r²SCAN+U run on Cu2Fe3SbP6O24 [P1] finished: magnitude of the Cu spin magnetic moment with spin-orbit coupling = 0.72 Bohr magnetons, magnitude of the Fe spin magnetic moment with spin-orbit coupling = 4.01 Bohr magnetons, total ms (with SOC) = 5.00 μB per formula unit
r²SCAN run on Cr5WV4 [P4/mmm] finished: magnitude of the V spin magnetic moment with spin-orbit coupling = 0.96 Bohr magnetons